Computed values

aniline adsorbed on Si(100)-(2×1), with one OH and one H on each dimer, and every OH on the same side of the row, molecular adsorption, coverage 0.85 nm⁻²
functional: RPA@PBEsol//r2SCAN+rVV10
remark: not checked against measurements
E_ads (negative for stable adsorption): -0.67 eV

amorphous In-Zn oxide (In:Zn = 1:5), Zn atom (neighbours O at 2.03, 2.06, 2.14 and 2.16 Å; H at 1.64 Å; nearest metal Zn at 2.62 Å; 1.64 Å from the defect) at interstitial H (charge -1; as H on metal; nearest metals Zn at 1.6 Å, Zn at 1.7 Å, Zn at 2.7 Å, Zn at 2.7 Å and Zn at 2.8 Å)
functional: LAK on r2SCAN geometries
remark: such values missed their lab check; a learned potential made the glass; usually not the lowest form at this charge
nuclear quadrupole coupling constant C_Q of ⁶⁷Zn: 30.2 MHz
quadrupolar asymmetry: 0.44

am-InGaZnO₄, O atom (neighbours Ga at 1.85 Å (which has 4 O), In at 2.12 Å (5 O), In at 2.15 Å (5 O); 3.63 Å from the defect) at an O vacancy holding two H (charge 0; as two H on metals; the missing O was bonded to 3 In and 1 Ga; nearest metals Ga at 1.7 Å, In at 2.1 Å, In at 2.3 Å, In at 2.6 Å and Zn at 3.4 Å)
functional: HSE06 on r2SCAN geometries
remark: such values missed their lab check; a learned potential made the glass
C_Q(¹⁷O): 4.68 MHz
quadrupolar asymmetry: 0.40

amorphous InGaZnO_x (In/Ga/Zn molar ratio 2/1/1), O atom (bonded to 1 In, 1 Ga and 2 Zn at 1.88 to 2.48 Å), sample 1, generated by quenching, no defect introduced
functional: HSE06 on r2SCAN geometries
remark: such values missed their lab check; a learned potential made the glass
C_Q(¹⁷O): 4.54 MHz

the gas-phase reaction WCl4 + NH3 → WCl3(NH2) + HCl
functional: ωB97M-V//PBE0-D3(BJ)
remark: not checked against measurements
ΔH(298 K) of reaction: 38.6 kJ/mol
ΔG_rxn at 298 K and 1 bar: 34 kJ/mol
ΔG_rxn at 500 K and 1 bar: 29 kJ/mol
ΔG_rxn at 700 K and 1 bar: 24 kJ/mol

CH adsorbed on B-precovered Ir(111) with 23.3 B atoms per nm², 1.03 nm² surface supercell
functional: rev-vdW-DF2
remark: the surface itself rearranges; the layer rearranges into a lower form than its reference; the search may have missed a lower arrangement of the layer
q_ads (Bader): -1.77 e
adsorption-induced work function change: -0.12 eV
top harmonic vibrational frequency of the adsorbed species: 3052 cm-1

neutral loss of NH₂ on electron ionization of gaseous TiCl₂(NH₂)₂ (products: TiCl₂(NH₂)⁺ + NH₂ + 2 e⁻)
functional: ωB97M-V//ωB97X-D3(BJ)
remark: not checked against measurements
minimum energy thermochemically required for the reaction at 0 K: 11.53 eV

reaction Ru(C6H6)(tmm)* + O* → Ru(CH2C(CH)CH2)(C6H6)* + OH* on Ru(0001), tmm: trimethylenemethane
functional: harmonic transition-state theory on optB88-vdW//rev-vdW-DF2
remark: the same calculation in rev-vdW-DF2 missed its lab check on barriers
log₁₀(k_1/s⁻¹), forward step, per site with θ = 1 for each adsorbed reactant, T = 200 °C: -2.1
log₁₀(k_1/s⁻¹), forward step, per site with θ = 1 for each adsorbed reactant, T = 300 °C: 0.4
log₁₀(k_1/s⁻¹), forward step, per site with θ = 1 for each adsorbed reactant, T = 400 °C: 2.2
log10(k_rev/s⁻¹) at 300 °C, per site at unit coverages: -15.5

non-crystalline In-Ga oxide of metal composition In:Ga = 1:1, O atom (bonded to 3 In and 1 Ga at 2.12 to 2.27 Å), sample 2, generated by quenching, no defect introduced
functional: r2SCAN with semicore states
remark: such values missed their lab check; a learned potential made the glass
C_Q(¹⁷O): -2.42 MHz

amorphous SiO2 with 4.1 OH per nm², tris(acetylacetonato)ruthenium adsorbed on a full inhibitor layer of acetic acid (bound by AcOH + OH* → C2H3O2* + H2O; 3.4 per nm²), 1.45 nm² cell, gas at 10 Pa
functional: transition-state theory on r2SCAN+rVV10
remark: not checked against measurements; crowded by its periodic images; one patch of a glass that a learned potential made; the slab has a lower form; with estimated vibrations
log10(equilibrium coverage) of the molecularly adsorbed species at 250 °C, as a fraction of sites and with reactions neglected: -4.0

exchange reaction MoO₂Br₂(g) + Si₂H₆(g) → MoH(O)₂Br(g) + SiH₃SiH₂Br(g)
functional: ωB97M-V//ωB97X-D3(BJ)
ratio of the Eckart tunneling-corrected to the uncorrected rate constant for the highest TS at 100 °C: 1
ratio of the Eckart tunneling-corrected to the uncorrected rate constant for the highest TS at 200 °C: 1
ratio of the Eckart tunneling-corrected to the uncorrected rate constant for the highest TS at 300 °C: 1
ratio of the Eckart tunneling-corrected to the uncorrected rate constant for the highest TS at 400 °C: 1

silicon–oxygen bond rupture by F⁻ together with NH₄⁺ in water for the Si(CH₃)₃–OSiH₃ cluster representing a low-k organosilicate, with 3 additional explicit waters, etchant as a preformed complex at 1 M, direct adduct-free alternative to the lowest pathway located
functional: LC-ωPBE-D3(BJ)/SMD//B3LYP-D4
remark: this method missed its lab check
effective activation Gibbs energy at 25 °C (maximum rise above the lowest preceding minimum, reactants included): 92.0 kJ/mol

Mo (110), bare, inhibitor layer of trimethoxy(phenyl)silane (bound by SiPh(OMe)3 → SiC9H13O3* + ½ H2), 1.54 nm² surface unit cell
functional: RPBE//r2SCAN+rVV10
remark: r2SCAN+rVV10 missed its lab check on layers' densities and losses
full-layer coverage, until sites run out or further molecules gain over 2.0 eV less than the first: 1.3 molecules per nm²

a free-standing (100) film of 9 cation layers cut from anatase (I41/amd) TiO2, bare
functional: r2SCAN+rVV10
remark: not checked against measurements
interlayer spacing between cation layers 1 and 2 (numbered from the surface, averaged over both faces): 1.638 Å
interlayer spacing between cation layers 2 and 3 (numbered from the surface, averaged over both faces): 2.073 Å
interlayer spacing between cation layers 3 and 4 (numbered from the surface, averaged over both faces): 1.798 Å
interlayer spacing between cation layers 4 and 5 (numbered from the surface, averaged over both faces): 1.918 Å

first transition state in the aqueous cleavage of the Si-O bond of Si(OSiH3)2F-OSiH3 (a cluster model of SiO2) by HF2⁻ with NH4⁺, 3 further explicit waters, etchant at 1 mol/L, its parts already together, associative path; at this point: Si-F forms
functional: B3LYP-D4/C-PCM
internuclear distance of the scissile Si–O bond to the leaving group: 1.629 Å
modulus of the imaginary frequency ω_i: 128 cm-1
d(Si–F) of the forming bond: 2.388 Å
angle between the incoming and leaving groups at the reaction center: 81 degrees

gas-phase reaction SiMe(NMe2)3 + HF → SiMeF(NMe2)2 + HNMe2
functional: transition-state theory on CCSD(T)//PBE0-D3(BJ)
remark: not checked against measurements; the barrier from the reactants' complex may be much higher
log10(k′/s⁻¹), with k′ the pseudo-first-order rate constant at 100 Pa co-reactant and 200 °C: -1.2
log10(k′/s⁻¹), with k′ the pseudo-first-order rate constant at 100 Pa co-reactant and 300 °C: -0.6
log10(k′/s⁻¹), with k′ the pseudo-first-order rate constant at 100 Pa co-reactant and 400 °C: -0.2